Simulation summary

pristine p(2×2)-reconstructed Ge(100) with buckled dimers, surface Ge atom (bonded to 3 Ge, and to Cl of the adsorbate; 0.5 Å below the adsorbate-free surface's top heavy atom) beside the adsorbed product of the step MoO2Cl2 → MoO2Cl* + Cl*, θ = 0.78 nm⁻² by PBEsol ΔSCF on r²SCAN+rVV10 geometries (remark: its lab check passed, but had no case like this; a 3p hole stands in for the 3d one; the product may have lower forms) -> Ge 3d5/2 XPS peak position on a binding-energy scale zeroed at the adsorbate-free surface's vacuum level and calibrated with one measured line 34.23 eV, EB(Ge 3d5/2) − EB(substrate Ge 3d5/2) 0.41 eV
(100)-oriented Si0.5Ge0.5 with a bare surface (tilted dimers, p(2×2) superstructure), surface Ge atom (bonded to 3 Si, and to C of the adsorbate; 0.5 Å below the adsorbate-free surface's top heavy atom) beside intact adsorbed hexafluoroacetylacetone (enol), θ = 0.82 nm⁻² by PBEsol ΔSCF on r²SCAN+rVV10 geometries (remark: its lab check passed, but had no case like this; one random arrangement of the alloy; a 3p hole stands in for the 3d one) -> Ge 3d5/2 XPS peak position on a binding-energy scale zeroed at the adsorbate-free surface's vacuum level and calibrated with one measured line 34.15 eV, EB(Ge 3d5/2) − EB(substrate Ge 3d5/2) 0.23 eV
bare CoSi2(111), ending in a Si-Co-Si trilayer, Ge atom (in Cl3Ge; bonded to 3 Cl, and to Co of the surface) of reacted GeCl4 (split into Cl3Ge (on Co and Si) and Cl (on Co and Si)), coverage 0.91 per nm² by PBEsol ΔSCF on r²SCAN+rVV10 geometries (remark: its lab check passed, but had no case like this; a 3p hole stands in for the 3d one; other products may be lower) -> Ge 3d5/2 core-electron binding energy (CEBE) from EF on a scale anchored to one measured line 30.53 eV
clean rutile GeO2(110) by r²SCAN ΔSCF on r²SCAN+rVV10 geometries (remark: its lab check passed, but had no case like this; a 3p hole stands in for the 3d one) -> Ge 3d5/2 core-level binding energy of an interior atom about 6 Å below the surface (relative to vacuum, calibrated against one experimental peak) 38.53 eV
Cu(111) (clean surface), Ge atom (in GeH3; bonded to 3 H, and to 3 Cu of the surface) of reacted GeH4 (split into GeH3 (on Cu) and H (on Cu)), θ = 1.14 nm⁻² by PBEsol ΔSCF on r²SCAN+rVV10 geometries (remark: its lab check passed, but had no case like this; a 3p hole stands in for the 3d one; other products may be lower) -> Ge 3d5/2 core-electron binding energy (CEBE) from EF on a scale anchored to one measured line 29.34 eV
gaseous germanium dichloride (GeCl2), Ge atom (bonded to 2 Cl), isolated molecule by HSE06 ΔSCF on r²SCAN+rVV10 geometries (remark: a 3p hole stands in for the 3d one) -> Ge 3d5/2 XPS binding energy on the vacuum scale with single-line experimental calibration 38.67 eV, germanium 3d5/2 core-electron binding energy shift (ΔCEBE) from Ge bonded to 4 H in gaseous GeH4 1.82 eV